Computed values

According to r2SCAN+rVV10, an inhibitor layer of (3-aminopropyl)triethoxysilane (bound by APTES + H* → SiC7H18NO2* + C2H6O) on amorphous HfO<sub>2</sub> with 6.7 OH per 100 Å² of surface (1.19 nm² cell, 0.8 molecules per nm²) (remark: one patch of a glass that a learned potential made) has an average N-Hf bond length to the surface of 2.43 angstrom, an average Si-O bond length to the surface of 1.63 angstrom, a mean charge of a molecule's largest adsorbed fragment from Bader analysis of 0.88 e and a change in the surface-normal dipole moment per cell compared with the uninhibited surface, positive if its positive end is on the vacuum side of 0.32 e Å.